Simulation summary

We ran GGA-PBEsol on ordered In0.5Ga0.5P0.5Sb0.5 [R3m] ((0001) biaxial strain, ε∥ = -1.5%, ε⊥ = 0) (remark: without LO-TO splitting) and found that its highest Γ-point phonon frequency is 346 cm^-1.

When ordered Hg0.2Cd0.4Zn0.4S [R3m] (+3% isotropic strain within the (0001) plane) is calculated with GGA-PBEsol, the directional harmonic mean hole mass ⟨1/mh*⟩⁻¹ is 0.245 m_0, the E_strain is 12.71 meV atom⁻¹ and the ⟨σ∥⟩ (tension positive) is 2.934 GPa.

We ran revPBE on ScGe2SbSe5 [P3m1] and found that its directional harmonic mean hole mass ⟨1/mh*⟩⁻¹ is 0.712 m_0.

When Cu6SeO5 [Cm] is calculated with rSCAN, the density of states N(E) averaged over approximately EF ± 0.4 eV is 0.725 states/eV per atom.

We ran LDA on TiS2 [P-3m1] (remark: without LO-TO splitting) and found that its highest Γ-point phonon frequency is 394 cm^-1.

We ran PBE+D3(BJ) on TiCl4 [P2/c] (using the ZrCl4 cell parameters) (remark: doubtful) and found that its directional harmonic mean hole mass ⟨1/mh*⟩⁻¹ is 3.233 m_0.

We ran GGA-PBE on Fe8Co7Ni [P4/mmm] (+0.5% biaxial strain in the (001) plane) and found that its magnetic moment per atom is 2.24 Bohr magnetons per atom.

We ran PBE0@PBE on MgCdSe2 [R3m] (-1% biaxial strain in the (10-10) plane) and found that its calculated energy band gap is 2.74 eV.

We ran GGA-PBE on Ni2FeMo [P4/mmm] and found that its magnetic moment per atom is 0.85 Bohr magnetons per atom.

We ran GGA-PBE on beta-TiCl3 (using the ZrCl3 cell parameters) (remark: doubtful) and found that its density of states N(E) averaged over approximately EF ± 0.2 eV is 0.784 states/eV per atom and its DOS spin polarization near EF is 80.23 %.

We ran LDA on PbSiP2 [P3m1] (at 4 GPa) (remark: without LO-TO splitting) and found that its highest Γ-point phonon frequency is 536 cm^-1.

When wurtzite CdSe is calculated with HSE, the calculated energy band gap is 1.17 eV. When it is measured, the band gap is 1.74 eV (α, 298 K).